Pd2Au2PbSb3 (Imm2, No. 44); r2SCAN; net magnetization 0.00 μB per atom